Calculated properties

Formula; Method; Remark; Adatom–O bond length (shortest) at the most stable site [angstrom]; Vertical adatom height in the most favourable adsorption site, referenced to the clean surface's outermost atom [angstrom]; Bader charge in the most favourable adsorption site [e]; Absolute Hirshfeld spin moment of the adatom at its most stable site [μB]
single sodium adatom on the (111) surface of TiN with a full monolayer of oxygen where the next nitrogen layer would be; r²SCAN+rVV10; an idealized termination; 2.32; 1.65; 0.92; 0.00